Calculated properties

triclinic C₆H₄F₈N₂O₆ (P1̄, triclinic), -1% uniaxial strain along [100] by rVV10 (remark: doubtful) -> conduction-band effective mass 7.49 m_e
La3Cu2Ge4 (C2/m) by MACE-MPA-0 (machine-learned potential) (remark: without LO-TO splitting) -> top zone-centre optical mode 221 1/cm
orthorhombic Pb₃S₂Te₃Zn₂ (Imm2, orthorhombic), on the lattice of Cd3Zn2S2Te3 by HISS -> calculated minimum direct band gap 0.607 eV
hexagonal AuNiS₂ (P6₃/mmc, hexagonal) by GGA-PBEsol -> calculated VBM–CBM gap 0.00 eV
monoclinic HfSeTe₃W (Pm, monoclinic) by r2SCAN+rVV10 -> E_f -0.49 eV atom⁻¹
tetragonal MoTa₆W (I4/mmm, tetragonal), +0.5% biaxial strain in the (110) plane by r²SCAN -> mean density of states in a window of roughly ±0.2 eV centred on EF 1.065 states/eV per atom, ΔE vs. the undeformed cell 0.918 meV atom⁻¹, mean in-plane normal stress in the tension-positive convention 1.398 GPa
orthorhombic HfNTi₂ (Cmmm, orthorhombic) by PBEsol+SOC -> mean density of states in a window of roughly ±0.2 eV centred on EF 0.433 states/eV per atom
tetragonal AuBSe₂ (I4̄2d, tetragonal) by GGA-PBEsol -> softest optical mode frequency at q = 0 (negative if unstable) -26.14 1/cm, strong optical absorption onset E_onset at 10 μm⁻¹ 1.789 eV, optical reflectance for 589 nm light 45.25 %, n(589 nm) 4.517, absorption index k at 589 nm 1.600, n(193 nm) 2.302
MnRuBr6 (C2/m) by DFT-LDA -> mean density of states in a window of roughly ±0.2 eV centred on EF 0.830 states/eV per atom, spin polarization P close to the Fermi level -12.28 %, maximum atom-resolved spin moment 4.138 μ_B
orthorhombic Al₃As₂B₄N₅ (Imm2, orthorhombic) by r2SCAN+rVV10 -> calculated VBM–CBM gap 0.00 eV
orthorhombic CdCu₂S₂Se₂Si (Fmm2, orthorhombic) by BLYP+D3 -> E_f -0.54 eV atom⁻¹
triclinic C₃₄H₄₄ (P1̄, triclinic), at 1.5 GPa by DFT-LDA -> conduction-band effective mass 3.43 m_e
triclinic Hg₃STe₂ (P1, triclinic) by DFT-LDA (remark: doubtful: it includes the strain energy of another functional's geometry) -> E_f -0.17 eV atom⁻¹
tetragonal CaSe₄Sr (P4/mmm, tetragonal) by r²SCAN -> mean density of states in a window of roughly ±0.4 eV centred on EF 0.351 states/eV per atom
Ni6CuAgAl4 (I4/mmm) by PET-OMat-S (machine-learned potential) -> single-crystal elastic constant C44 101.6 GPa, Voigt-Reuss-Hill Poisson ratio ν_VRH 0.374, polycrystalline P-wave velocity 5.404 km/s, aggregate shear-wave velocity VS 2.426 km/s, Debye characteristic temperature from elastic data 353.4 K
hexagonal Bi₂FeLa₆ (P6̄2m, hexagonal), on the lattice of Y6FeBi2 by r²SCAN -> mean density of states in a window of roughly ±0.2 eV centred on EF 1.466 states/eV per atom
triclinic Br₂I₂Li₂Zn (P1, triclinic), +1% uniaxial strain along [010] by optB88-vdW -> calculated VBM–CBM gap 3.31 eV
tetragonal MoNiRu₂ (P4/mmm, tetragonal) by r²SCAN -> K0 297 GPa
1T-palladium diselenide, +1.2% shear strain between [0001] and [1-100] by r2SCAN+SOC -> mean density of states in a window of roughly ±0.2 eV centred on EF 0.376 states/eV per atom, mean magnitude of the group velocity on the Fermi surface 4.931 10⁵ m/s, ΔE vs. the undeformed cell 0.149 meV atom⁻¹, stress in shear 0.190 GPa
tetragonal In₃Sc₅ (P4/mmm, tetragonal) by TM (remark: doubtful: it includes the strain energy of another functional's geometry) -> E_f -0.39 eV atom⁻¹
orthorhombic CeIn₂Pt (Cmcm, orthorhombic) by MS0 -> net magnetic moment μ 0.27 μB/atom
Hf2Ni3Si4 (P-3m1) by AM05 -> atomic volume 15.0 Å³/atom
rhombohedral AlNb₃TiW₃ (R3, rhombohedral), +0.75% uniaxial strain along [11-20] by MACE-MPA-0 (machine-learned potential) -> atomic volume 16.8 Å³/atom
hexagonal Bi₃In₂Sb (P6̄m2, hexagonal), -1.5% uniaxial strain along [0001] by PET-MAD-S 1.6 (machine-learned potential) -> ΔE vs. the undeformed cell 1.071 meV atom⁻¹, stress along the uniaxial loading direction (positive for tension) -0.740 GPa
cubic CLu₃Tl (Pm3̄m, cubic) by GGA-PBEsol (remark: without LO-TO splitting) -> top zone-centre optical mode 387 1/cm
trigonal AsGa₃In₃P₅ (P3m1, trigonal) by GGA-PBEsol (remark: doubtful) -> static k value 14.9
tetragonal C₄HfPTi₄ (I4/mmm, tetragonal), on the lattice of HfZr4C4P by GGA-PBEsol -> mean density of states in a window of roughly ±0.2 eV centred on EF 0.250 states/eV per atom
trigonal CN₃Ru₃Ti (P3m1, trigonal) by MACE-MPA-0 (machine-learned potential) -> softest optical mode frequency at q = 0 (negative if unstable) -84.78 1/cm
LiIn3As2S2 (P-4m2) by PET-MAD-S 1.6 (machine-learned potential) -> single-crystal elastic constant C44 30.96 GPa, Voigt-Reuss-Hill Poisson ratio ν_VRH 0.288, polycrystalline P-wave velocity 4.094 km/s, aggregate shear-wave velocity VS 2.234 km/s, Debye characteristic temperature from elastic data 252.1 K
rhombohedral CoPd₂Sc₄Zn (R3̄m, rhombohedral) by optPBE-vdW -> atomic volume 17.7 Å³/atom
monoclinic O₇SrTi₃ (P2₁/m, monoclinic), +1% uniaxial strain along [100] by r²SCAN -> atomic volume 12.3 Å³/atom
rhombohedral F₆TlU (R3̄, rhombohedral) by HSE (remark: doubtful) -> GH 4.66 GPa, aggregate Young's modulus Y (VRH) 11.82 GPa, single-crystal elastic constant C11 21.66 GPa, single-crystal elastic constant C12 9.58 GPa, single-crystal elastic constant C13 3.48 GPa, single-crystal elastic constant C33 9.51 GPa